TlCuPSe3 (P21/c) by Boltzmann equation in r²SCAN+rVV10 => average relative linewidth ⟨Γ/ω⟩ at 300 K from the r2SCAN phonon Boltzmann equation 10.38 %
Ag$_2$TeO$_3$ (P2$_1$/c, no. 14) by Boltzmann equation in r²SCAN => average relative linewidth ⟨Γ/ω⟩ at 300 K from the r2SCAN phonon Boltzmann equation 16.63 %
SrAg$_2$SiTe$_4$ (I222, no. 23) by Boltzmann equation in r²SCAN => average relative linewidth ⟨Γ/ω⟩ at 300 K from the r2SCAN phonon Boltzmann equation 36.98 %
Si$_2$BP (R3m, no. 160), temperature: 300, grain: 20 by Boltzmann equation in r²SCAN => average relative linewidth ⟨Γ/ω⟩ at 300 K from the r2SCAN phonon Boltzmann equation 0.47 %, coherence fraction κ$_C$/(κ$_P$ + κ$_C$) at 300 K from r2SCAN BTE calculations 0.12 %
LiSmTe$_2$ (R$\bar{3}$m, no. 166) by Boltzmann equation in r²SCAN => average relative linewidth ⟨Γ/ω⟩ at 300 K from the r2SCAN phonon Boltzmann equation 26.00 %
LaGaTe$_2$ (P2$_1$/m, no. 11) by Boltzmann equation in r²SCAN => average relative linewidth ⟨Γ/ω⟩ at 300 K from the r2SCAN phonon Boltzmann equation 11.53 %
ScAsS (Pnma, no. 62), temperature: 300 by Boltzmann equation in r²SCAN+rVV10 => average relative linewidth ⟨Γ/ω⟩ at 300 K from the r2SCAN phonon Boltzmann equation 0.86 %, coherence fraction κ$_C$/(κ$_P$ + κ$_C$) at 300 K from r2SCAN BTE calculations 2.07 %
K$_2$C$_2$O$_4$ (Pbam, no. 55) by Boltzmann equation in r²SCAN => average relative linewidth ⟨Γ/ω⟩ at 300 K from the r2SCAN phonon Boltzmann equation 18.05 %
Ag3AuTe2 (#214) by Boltzmann equation in r²SCAN+rVV10 => average relative linewidth ⟨Γ/ω⟩ at 300 K from the r2SCAN phonon Boltzmann equation 26.80 %
Sr4Bi2O (I4mm), temperature: 300 by Boltzmann equation in r²SCAN => average relative linewidth ⟨Γ/ω⟩ at 300 K from the r2SCAN phonon Boltzmann equation 8.89 %
Ti(CO$_3$)$_2$ (P2$_1$/c, no. 14) by Boltzmann equation in r²SCAN (remark: relaxed again to a c axis 7% shorter than its try's) => average relative linewidth ⟨Γ/ω⟩ at 300 K from the r2SCAN phonon Boltzmann equation 9.10 %
MgHg$_2$Se$_3$ (Imm2, no. 44) by Boltzmann equation in r²SCAN+rVV10 => average relative linewidth ⟨Γ/ω⟩ at 300 K from the r2SCAN phonon Boltzmann equation 9.92 %